Calculated properties

According to r2SCAN, Ca diffusion via vacancies in ZrSi2 (Cmcm, #63) (Si-site substitution with a V_Si partner, c < a < b setting) has a Q_B(Ca, TS) from Bader charge analysis of 1.19 e, a Ca magnetic moment at the saddle point of 0 Bohr magnetons, a transition-state relaxation volume of 12.7 Å³, a shortest Ca-Si interatomic distance at the saddle point of 2.77 Å and a shortest Ca-Zr interatomic distance at the saddle point of 2.91 Å.